At the DFT-r2SCAN level, HfAu2 [I4/mmm] shows a product of resistivity and electron mean free path in the ab plane of 17.75 10⁻¹⁶ Ω m² and a ρλ along the c-axis of 29.29 10⁻¹⁶ Ω m². According to DFT-r2SCAN, the lanthanum platinum nickel silicide LaPtNiSi [R3m] (constrained to the LaPtNiAl lattice) has a product of resistivity and electron mean free path in the ab plane of 10.39 10⁻¹⁶ Ω m² and a ρλ along the c-axis of 29.76 10⁻¹⁶ Ω m². At the optB88-vdW level, MoRh [P-6m2] shows a product of resistivity and electron mean free path in the ab plane of 6.002 10⁻¹⁶ Ω m² and a ρλ along the c-axis of 5.822 10⁻¹⁶ Ω m². According to SG4, WCu intermetallic [P4/mmm] has a product of resistivity and electron mean free path in the ab plane of 5.177 10⁻¹⁶ Ω m² and a ρλ along the c-axis of 9.511 10⁻¹⁶ Ω m². According to DFT-PBEsol, La2Pt intermetallic [I4/mcm] has a product of resistivity and electron mean free path in the ab plane of 19.03 10⁻¹⁶ Ω m², a ρλ along the c-axis of 12.92 10⁻¹⁶ Ω m², a VRH Poisson's ratio of 0.389, a longitudinal sound speed in the polycrystalline material of 2.856 km s⁻¹, a v_t (polycrystal) of 1.219 km s⁻¹ and a Debye temperature Θ_D from the average sound velocity of 135.2 K. According to DFT-PBEsol, Hf2Sn intermetallic [I4/mcm] has a product of resistivity and electron mean free path in the ab plane of 32.01 10⁻¹⁶ Ω m², a ρλ along the c-axis of 12.63 10⁻¹⁶ Ω m², a VRH Poisson's ratio of 0.274, a longitudinal sound speed in the polycrystalline material of 4.152 km s⁻¹, a v_t (polycrystal) of 2.317 km s⁻¹ and a Debye temperature Θ_D from the average sound velocity of 275.8 K. At the DFT-PBEsol level, Hf2PdAl3 intermetallic [R-3m] shows a product of resistivity and electron mean free path in the ab plane of 17.85 10⁻¹⁶ Ω m², a ρλ along the c-axis of 11.18 10⁻¹⁶ Ω m², a VRH Poisson's ratio of 0.250, a longitudinal sound speed in the polycrystalline material of 5.314 km s⁻¹, a v_t (polycrystal) of 3.069 km s⁻¹ and a Debye temperature Θ_D from the average sound velocity of 397.1 K. At the DFT-PBEsol level, Ti2Ru3 intermetallic [I4/mmm] shows a product of resistivity and electron mean free path in the ab plane of 8.869 10⁻¹⁶ Ω m², a ρλ along the c-axis of 15.99 10⁻¹⁶ Ω m², a VRH Poisson's ratio of 0.307, a longitudinal sound speed in the polycrystalline material of 6.427 km s⁻¹, a v_t (polycrystal) of 3.393 km s⁻¹ and a Debye temperature Θ_D from the average sound velocity of 467.8 K. At the DFT-r2SCAN level, MoNiAl2 [Fm-3m] (+3% biaxial strain in the (001) plane) shows a product of resistivity and electron mean free path in the ab plane of 7.195 10⁻¹⁶ Ω m², a ρλ along the c-axis of 7.689 10⁻¹⁶ Ω m² and a mean biaxial stress (tension positive) of 6.299 GPa. At the DFT-r2SCAN level, NiAs-type AlAs [P63/mmc] shows a product of resistivity and electron mean free path in the ab plane of 38.13 10⁻¹⁶ Ω m² and a ρλ along the c-axis of 26.65 10⁻¹⁶ Ω m². At the DFT-PBEsol level, Ca2AuZn3 intermetallic [R-3m] shows a product of resistivity and electron mean free path in the ab plane of 10.39 10⁻¹⁶ Ω m², a ρλ along the c-axis of 12.42 10⁻¹⁶ Ω m², a VRH Poisson's ratio of 0.292, a longitudinal sound speed in the polycrystalline material of 3.982 km s⁻¹, a v_t (polycrystal) of 2.158 km s⁻¹ and a Debye temperature Θ_D from the average sound velocity of 267.5 K. According to DFT-PBEsol, AlSc4Zr [P4/mmm] has a product of resistivity and electron mean free path in the ab plane of 15.35 10⁻¹⁶ Ω m², a ρλ along the c-axis of 20.27 10⁻¹⁶ Ω m², a VRH Poisson's ratio of 0.260, a longitudinal sound speed in the polycrystalline material of 5.650 km s⁻¹, a v_t (polycrystal) of 3.216 km s⁻¹ and a Debye temperature Θ_D from the average sound velocity of 380.9 K. At the DFT-PBEsol level, Hf2AuC [R3m] shows a product of resistivity and electron mean free path in the ab plane of 7.456 10⁻¹⁶ Ω m² and a ρλ along the c-axis of 19.15 10⁻¹⁶ Ω m². At the DFT-PBEsol level, Ta [Im-3m] (uniaxial [001] strain of -1%) shows a product of resistivity and electron mean free path in the ab plane of 4.171 10⁻¹⁶ Ω m², a ρλ along the c-axis of 3.994 10⁻¹⁶ Ω m², an E_strained − E_unstrained of 0.931 meV atom⁻¹ and a uniaxial stress (tension positive) of -1.597 GPa. According to DFT-PBEsol, Nb4CN [P-3m1] has a product of resistivity and electron mean free path in the ab plane of 12.45 10⁻¹⁶ Ω m², a ρλ along the c-axis of 11.14 10⁻¹⁶ Ω m², a VRH Poisson's ratio of 0.294, a longitudinal sound speed in the polycrystalline material of 7.016 km s⁻¹, a v_t (polycrystal) of 3.793 km s⁻¹ and a Debye temperature Θ_D from the average sound velocity of 527.6 K. At the DFT-PBEsol level, Ti2GeN [R-3m] shows a product of resistivity and electron mean free path in the ab plane of 8.625 10⁻¹⁶ Ω m², a ρλ along the c-axis of 14.25 10⁻¹⁶ Ω m², a VRH Poisson's ratio of 0.358, a longitudinal sound speed in the polycrystalline material of 6.415 km s⁻¹, a v_t (polycrystal) of 3.013 km s⁻¹ and a Debye temperature Θ_D from the average sound velocity of 433.0 K.